Computed values

Compound	Space group	Case	Theory	Remark	Result
RbReCl6	R-3	+1% biaxial strain in the (10-10) plane, other dimensions held	r2SCAN meta-GGA	-	lowest optical phonon at the zone centre (negative if imaginary) 40.65 cm⁻¹
Cu2HgSnSe2Te2	Fmm2	-1% uniaxial strain along [010]	r2SCAN meta-GGA	-	longest distance from Cu to its first shell of neighbours 2.558 Å; mean transverse strain 0.320 %
TiSe3	P21/m	+3.6% shear strain between [010] and [100]	rVV10	-	lowest optical phonon at the zone centre (negative if imaginary) 39.54 cm⁻¹
KNaBaSn	F-43m, cubic	-	PET-MAD-S 1.6 (machine-learned potential)	without LO-TO splitting	top optical phonon 139 cm⁻¹